First-principles data

At the GFN1-xTB (tight binding) level, monoclinic Ti6CN5 (C2/m) shows an average volume per atom of 9.3 Å3/atom. At the DFT (PBE) level, tetragonal LaLuNb2O8 (I-4) shows an E_form of -3.13 eV atom⁻¹. According to PBE+D3(BJ), CdI2-type magnesium iodide (P-3m1) (+1% isotropic strain within the (0001) plane) has a lattice strain perpendicular to the (0001) planes of -0.565 %. At the rSCAN level, Pt2Si (I4/mmm) (+1.5% uniaxial strain along [001], other dimensions held) shows a DOS near E_F (about ±0.2 eV) of 0.235 states/eV per atom and an average v_F of 11.35 10⁵ m/s.